Within GGA-PBEsol, a (010) slab of orthorhombic Ta3Hf (Cmmm, orthorhombic) (d_slab = 4.7 Å) is found to have a work function Φ of 4.58 eV.
Within PET-OMAD-S (machine-learned potential), trigonal Sn2SiGe3 (P3m1, trigonal) is found to have a Hill shear modulus of 28.53 GPa, a polycrystalline Young's modulus (Hill) of 73.19 GPa, an elastic stiffness constant C11 of 97.64 GPa, an elastic stiffness constant C12 of 36.95 GPa, an elastic stiffness constant C13 of 31.97 GPa and an elastic stiffness constant C33 of 108.4 GPa.
Within LAK, monoclinic Ge9Sn2C (Cm, monoclinic) (remark: doubtful: it includes the strain energy of another functional's geometry) is found to have a formation enthalpy of 0.26 eV per atom.
A (010) slab of monoclinic ordered Ta0.5Nb0.5C (C2/m, monoclinic) (d_slab = 7.9 Å) was studied in r²SCAN, where its DOS near EF (about ±0.2 eV) equals 0.439 states/eV per atom.
Within PET-OMat-S (machine-learned potential), monoclinic NiCoGeSi (P21, monoclinic) is found to have a volume per atom of 11.9 Å³/atom.
Neutral antisite gallium on the arsenic sublattice (site 4 of 5) in trigonal Al4Ga2PAs5 (P3m1, trigonal) (36-site supercell) was studied in r²SCAN (remark: doubtful), where its total spin magnetic moment of the cell equals 0.139 μB and its largest local spin magnetic moment μ_spin equals 0.017 μB.
Within GGA-PBE, hexagonal CdSc3 (P63/mmc, hexagonal) is found to have a unit cell dimension a of 6.420 Å, a unit-cell parameter c of 5.187 Å, a ρ_calc of 4.435 g/cm³, an avg. NN distance rNN of 3.168 Å and a min. internuclear distance of 3.167 Å.
A 2D sheet of 3R-niobium disulphide (R3m, rhombohedral) (2L) was studied in PBE+D3(BJ), where its work function Φ equals 6.09 eV.
Within GGA-PBE, a (10-10) slab of wurtzite zinc(II) oxide (d_slab = 11.4 Å) is found to have a surface energy of 0.86 J/m².
Within RPBE, a (100) slab of rutile iridium dioxide (d_slab = 11.4 Å) is found to have a DOS near EF (about ±0.2 eV) of 0.845 states/eV per atom.
Within GGA-PBE, rhombohedral Sn3ZrS8 (R-3m, rhombohedral) (remark: doubtful: it includes the strain energy of another functional's geometry) is found to have a formation enthalpy of -0.60 eV per atom.
Within HSE06@PBE, a neutral magnesium self-interstitial in trigonal ordered Mg0.5Zn0.5O (P3m1, trigonal) (36-site supercell) is found to have a calculated largest gap near EF of 1.790 eV and a calculated E_gap (HOMO-LUMO) of 1.790 eV. As measured, Mg0.5Zn0.5O (alloy) has a band gap of 4.5 eV (film, metastable solid solution).
rhombohedral Cu3InO2 (R-3m, rhombohedral) was studied in r²SCAN, where its DOS near EF (about ±0.4 eV) equals 0.080 states/eV per atom.
A (10-11) slab of hexagonal trisodium antimonide (P63/mmc, hexagonal) (d_slab = 8.3 Å) was studied in RPBE, where its electron affinity equals 2.28 eV. Measurements on Na3Sb (P63/mmc) find an electron affinity of 2.1 eV.
Oxygen substituting for nitrogen in willemite-II trisilicon tetranitride (3.12% O doping) was studied in RPBE, where its calculated largest gap near EF equals 3.933 eV and its calculated E_gap (HOMO-LUMO) equals 0.000 eV. Experimentally, undoped Si3N4 (amorphous) has a band gap of 5.0 eV (approximate value).
A (100) slab of orthorhombic Al2GaRu2Pt (Cmmm, orthorhombic) (d_slab = 10.6 Å) was studied in GGA-PBE, where its density of states at the Fermi level equals 0.428 states/eV per atom.